{"formula": "cubic gallium monoarsenide", "case": "Ga-site Ca", "xc": "HSE06 hybrid DFT", "nearest-neighbour Ca–As distance, charge state +1 [Å]": 2.78, "displacement of Ca from the lattice site in charge state +1 [Å]": 1.10, "nearest-neighbour Ca–As distance, charge state 0 [Å]": 2.69, "displacement of Ca from the lattice site in charge state 0 [Å]": 0.77, "nearest-neighbour Ca–As distance, charge state -1 [Å]": 2.66, "displacement of Ca from the lattice site in charge state -1 [Å]": 0.30}